Simulation summary

| Compound | Space group | Functional | Remark | Result |
|---|---|---|---|---|
| Y3LuNi4Sb4 | P-43m, cubic | PET-OMat-S (machine-learned potential) | - | shear modulus (Hill average) 60.39 GPa; Young's modulus (Hill average) 148.9 GPa; highest zone-centre vibration of the computed cell 201.3 cm⁻¹; energy of mixing from YNiSb and LuNiSb in the F-43m structure 1.105 meV/atom; Poisson's ratio (Hill average) 0.233; longitudinal speed of sound in a polycrystal 4.773 km/s |
| CaAs2 | P21/m, monoclinic | MACE-MPA-0 (machine-learned potential) | - | shear modulus (Hill average) 26.13 GPa; Young's modulus (Hill average) 66.33 GPa; Poisson's ratio (Hill average) 0.270; longitudinal speed of sound in a polycrystal 4.250 km/s; transverse speed of sound in a polycrystal 2.387 km/s; elastic Debye temperature 278.4 K |
| Pb6S2TeSe3 | Cm | GGA-PBEsol | - | shear modulus (Hill average) 29.75 GPa; Young's modulus (Hill average) 75.34 GPa; highest zone-centre vibration of the computed cell 194.3 cm⁻¹; energy of mixing from Pb3STe2 and Pb3SSe2 in the P-3m1 structure 5.829 meV/atom; Poisson's ratio (Hill average) 0.266; longitudinal speed of sound in a polycrystal 3.375 km/s |
| CsRb2InBr4 | P2/m, monoclinic | GGA-PBEsol | - | shear modulus (Hill average) 6.46 GPa; Young's modulus (Hill average) 16.97 GPa; Poisson's ratio (Hill average) 0.314; longitudinal speed of sound in a polycrystal 2.497 km/s; transverse speed of sound in a polycrystal 1.302 km/s |
| SrCaOTe | P63mc, hexagonal | SevenNet-l3i5 (machine-learned potential) | - | shear modulus (Hill average) 14.68 GPa; Young's modulus (Hill average) 39.36 GPa; elastic constant C11 55.26 GPa; elastic constant C12 32.18 GPa; elastic constant C13 32.36 GPa; elastic constant C33 67.84 GPa |
| K2VCl3F | Immm, orthorhombic | GGA-PBEsol | not the ground state | shear modulus (Hill average) 14.64 GPa; Young's modulus (Hill average) 38.20 GPa; largest spin moment on one atom 2.279 μB; Poisson's ratio (Hill average) 0.305; longitudinal speed of sound in a polycrystal 4.421 km/s; transverse speed of sound in a polycrystal 2.342 km/s |
| TiMo4Al3 | I4/mmm | EAM (force field) | doubtful: the cell is unstable against strain in DFT | shear modulus (Hill average) 26.42 GPa; Young's modulus (Hill average) 72.79 GPa; elastic constant C11 114.3 GPa; elastic constant C12 103.3 GPa; elastic constant C13 79.54 GPa; elastic constant C33 136.0 GPa |
| Sc2MgSi2 | P4/mbm, tetragonal | MACE-MPA-0 (machine-learned potential) | - | shear modulus (Hill average) 68.23 GPa; Young's modulus (Hill average) 164.2 GPa; elastic constant C11 172.3 GPa; elastic constant C12 51.90 GPa; elastic constant C13 56.69 GPa; elastic constant C33 155.5 GPa |
| Zr5Ru | Cmmm, orthorhombic | PET-OMat-S (machine-learned potential) | - | shear modulus (Hill average) 40.41 GPa; Young's modulus (Hill average) 106.5 GPa; Poisson's ratio (Hill average) 0.318; longitudinal speed of sound in a polycrystal 4.572 km/s; transverse speed of sound in a polycrystal 2.361 km/s; elastic Debye temperature 284.0 K |
| LaTaSi | P4/nmm, tetragonal | GGA-PBEsol | - | shear modulus (Hill average) 24.25 GPa; Young's modulus (Hill average) 66.03 GPa; elastic constant C11 124.0 GPa; elastic constant C12 111.4 GPa; elastic constant C13 42.83 GPa; elastic constant C33 102.5 GPa |
| KAcSeTe | R3m | PET-OMat-S (machine-learned potential) | - | shear modulus (Hill average) 15.17 GPa; Young's modulus (Hill average) 37.93 GPa; elastic constant C11 53.54 GPa; elastic constant C12 16.43 GPa; elastic constant C13 14.80 GPa; elastic constant C33 34.31 GPa |
| AsPTe3 | Cm, monoclinic | PET-MAD-S 1.6+D3(BJ) (machine-learned potential) | - | shear modulus (Hill average) 17.13 GPa; Young's modulus (Hill average) 40.98 GPa; highest zone-centre vibration of the computed cell 283.6 cm⁻¹; energy of mixing from As2Te3 and P2Te3 in the C2/m structure 5.931 meV/atom; Poisson's ratio (Hill average) 0.196 |
| Ga4AlN4Sb | Imm2, orthorhombic | PET-MAD-S 1.6 (machine-learned potential) | - | shear modulus (Hill average) 80.46 GPa; Young's modulus (Hill average) 202.9 GPa; highest zone-centre vibration of the computed cell 667.1 cm⁻¹; Poisson's ratio (Hill average) 0.261; longitudinal speed of sound in a polycrystal 6.450 km/s; transverse speed of sound in a polycrystal 3.669 km/s |
| Ag2CdSiTe4 | I-42m, tetragonal | r²SCAN | - | shear modulus (Hill average) 14.72 GPa; Young's modulus (Hill average) 39.79 GPa; elastic constant C11 57.67 GPa; elastic constant C12 38.74 GPa; elastic constant C13 38.48 GPa |
| NbV2Au3 | P4/mmm | MACE-MPA-0 (machine-learned potential) | - | shear modulus (Hill average) 62.98 GPa; Young's modulus (Hill average) 167.4 GPa; elastic constant C11 233.1 GPa; elastic constant C12 108.0 GPa; elastic constant C13 136.7 GPa; elastic constant C33 240.7 GPa |
| Ra2YAsO6 | Fm-3m, cubic | GGA-PBEsol | - | shear modulus (Hill average) 86.65 GPa; Young's modulus (Hill average) 217.1 GPa; Poisson's ratio (Hill average) 0.253; longitudinal speed of sound in a polycrystal 5.583 km/s; transverse speed of sound in a polycrystal 3.213 km/s |